First-principles data

YIn (Cmcm) by r²SCAN -> Y 4d partial density of states at the Fermi level per eV per Y atom 0.90, In 5s partial density of states at the Fermi level per eV per In atom 0.010, In 5p partial density of states at the Fermi level per eV per In atom 0.28
Zr5W (Cm, no. 8) by r²SCAN -> Zr 4d partial density of states at the Fermi level per eV per Zr atom 1.08, W 5d partial density of states at the Fermi level per eV per W atom 0.63
Na3U2TiS6 (C2/m) by r²SCAN -> U 6d partial density of states at the Fermi level per eV per U atom 0.16, U 5f partial density of states at the Fermi level per eV per U atom 0.74, Ti 3d partial density of states at the Fermi level per eV per Ti atom 0.94, S 3p partial density of states at the Fermi level per eV per S atom 0.049
Hf3TiC2Sb2 (P3m1, no. 156) by r²SCAN -> Hf 5d partial density of states at the Fermi level per eV per Hf atom 0.49, Ti 3d partial density of states at the Fermi level per eV per Ti atom 1.00, C 2p partial density of states at the Fermi level per eV per C atom 0.090, Sb 5s partial density of states at the Fermi level per eV per Sb atom 0.025, Sb 5p partial density of states at the Fermi level per eV per Sb atom 0.54